Calculations on PbMg2Cl6 (space group P-31m) with r2SCAN + SOC yield a spin-splitting energy ΔE (VB) of 0.00 meV, a valence-band linear Rashba/Dresselhaus spin-splitting coefficient of 0.00 eV Å, a spin-orbit-induced spin splitting in the conduction band of 0.00 meV and a SOC-induced spin-splitting parameter α (conduction band) of 0.00 eV Å.
Calculations on Cs3Sr2SnBr9 (space group P-3m1) with r2SCAN + SOC yield a spin-splitting energy ΔE (VB) of 0.00 meV, a valence-band linear Rashba/Dresselhaus spin-splitting coefficient of 0.00 eV Å, a spin-orbit-induced spin splitting in the conduction band of 0.00 meV and a SOC-induced spin-splitting parameter α (conduction band) of 0.00 eV Å.